{"compound": "2H-aluminium nitride", "system": "complex formed by Hf substituting for Al and Hf substituting for Al, charge +1, spin 1/2, about Cs symmetry, nucleus: Al with 4 N at 1.87 to 1.91 Å, 3.08 Å from the atom with the most spin", "method": "DD-PBE0 on HSE06 geometries", "remark": "the isotropic part lacks core polarization", "isotropic ²⁷Al HFCC [MHz]": -6.87, "²⁷Al anisotropic hyperfine constant b (A∥ = a + 2b) [MHz]": 3.93}